First-principles data

formula & space group & system & functional & strain-induced change in total energy [meV/atom] & tension-positive uniaxial stress [GPa] \\
\hline
Zn$_3$S$_2$Te & I-4m2 & uniaxially strained by -1.5% along [001], zero transverse strain & r2SCAN-L & 3.299 & -1.363 \\